Calculated properties

1. Bi2Li3O2F5 [Cmc21]: r²SCAN net spin moment 0.00 μ_B/atom
2. GaZnIr4Mn2 [P4/mmm]: r²SCAN density 15.33 g cm⁻³, decomposition energy ΔE_d (compound minus competing phases) 11 meV per atom, crystal binding energy relative to isolated atoms 5.34 eV per atom, N(E_F) 0.47 per eV per atom
3. SnNaCsSeS [Pnma]: HSE theoretical bandgap energy 1.11 eV
4. UYbCe2O6 [P21/c]: r2SCAN+U density 8.42 g cm⁻³, decomposition energy ΔE_d (compound minus competing phases) 64 meV per atom